Computed values

4H-carborundum, Be_{Si}-B_{C} pair, 4H polytype, charge 0, spin 1/2, on the hexagonal site of Si and the quasi-cubic site of C, about Cs symmetry, nucleus: Si with 4 C at 1.86 to 1.90 Å, 3.68 Å from the atom with the most spin, mean of 2 alike
functional: PBEsol on HSE06 geometries
remark: this charge is never the stable one; probably depends on the cell's size; the isotropic part lacks core polarization
isotropic ²⁹Si hyperfine coupling a: 5.42 MHz
axial ²⁹Si hyperfine coupling b (A∥ = a + 2b): -0.54 MHz